DFT results

a NiAs-type IrSn(11-20) slab (6.1 Å film) was studied in DFT-PBEsol, where its workfunction equals 4.8 eV. Within PBE+D3(BJ), a nanosheet of NaNbCl6 [P21/c] (1 layer) is found to have a cleavage energy of 0.2 J/m^2. A nanosheet of Sc2Ge2S5 [P-3m1] (1 layer) was studied in r2SCAN+rVV10, where its electron affinity χ equals 5.0 eV. a MgSiAs2(010) slab [Pna21] (8.4 Å film) was studied in HSE06@PBE (remark: doubtful: the step to a band edge, which was taken from another method's bands, may not hold here), where its electron affinity χ equals 3.8 eV. Measurements on bulk ZnGeN2 (Pna21) find a band gap of 3.4 eV (direct). a ZnGeN2(11-20) slab [R3m] (8.1 Å film) was studied in DFT-PBE, where its calculated lowest direct band-gap energy E_dir equals 0.427 eV. Within PET-OMAD-S (machine-learned potential), Sr2HfZrN4 [C2/m] is found to have an average volume per atom of 14 A^3/atom. epsilon-Au3In was studied in DFT-PBEsol, where its formation energy equals -0.1 eV per atom. an In4Sn(010) slab [C2/m] (5.3 Å film) was studied in DFT-PBE, where its ⟨d_NN⟩ equals 3.100 angstrom, its slab thickness d between the centres of the outermost atoms equals 3.514 angstrom and its shortest nearest-neighbor distance equals 3.060 angstrom. A (010) slab of MgZn2S3 (about 12 Å thick ({110} on the underlying cubic axes), with Te for the outermost S) was studied in DFT-r2SCAN, where its ionization energy equals 4.7 eV. A nanosheet of SnGeSb4Te8 [P2/m] (2 layers) was studied in HSE06@PBE, where its electron affinity χ equals 4.1 eV. The point defect Cu_i^{0} in SiO2 [Pna21] (24-atom cell) was studied in DFT-PBE, where its total magnetization of the cell equals 1 μB and its maximum spin magnetic moment on a single atom equals 0.198 μB. The (100) surface of CdZn2Te3 [I-4m2] (4.4 Å film) was studied in MACE-MPA-0 (machine-learned potential), where its surface energy equals 0.2 J/m^2. Within DFT-PBE, Ga substituting for Fe in FeCoPd2 [Pmmm] (1 in 8) is found to have a ΔE_sub of -1.0 eV. Within DFT-PBE, a Na4H3F(110) slab [P4/mmm] (12.0 Å film) is found to have a slab thickness d between the centres of the outermost atoms of 9.701 angstrom and a shortest nearest-neighbor distance of 2.335 angstrom. The point defect Va_Ir^{0} (site 2 of 2) in a sheet of BiIr2NbS8 (36-atom cell) was studied in DFT-r2SCAN, where its total magnetization of the cell equals 1 μB and its maximum spin magnetic moment on a single atom equals 0.257 μB. The point defect Sb_Sn (site 1 of 2) in AuSn2 [Pbca] (1 in 16) was studied in DFT-PBE, where its cell length a equals 7.040 angstrom, its lattice constant b equals 7.180 angstrom, its cell length c equals 12.11 angstrom, its mean distance between the dopant and its 4 nearest neighbours equals 2.867 angstrom and its lattice volume change on a per-atom basis equals -0.032 %.